[r2SCAN] Cr2Pd4Pt3 (C2/m): plasma frequency = 3.15 eV, √⟨v_F²⟩ = 2.21 ×10⁵ m/s, interconnect figure of merit ρλ = 12.8 ×10⁻¹⁶ Ω m², ħω_p,min = 2.94 eV, Drude plasma energy (maximum over directions) = 3.51 eV, ρλ along the most favorable axis = 10.8 ×10⁻¹⁶ Ω m²
[r2SCAN+rVV10] Pt2Te3S (C2/m): plasma frequency = 1.71 eV, √⟨v_F²⟩ = 3.79 ×10⁵ m/s, interconnect figure of merit ρλ = 67.3 ×10⁻¹⁶ Ω m², ħω_p,min = 1.45 eV, Drude plasma energy (maximum over directions) = 1.84 eV, ρλ along the most favorable axis = 60.4 ×10⁻¹⁶ Ω m²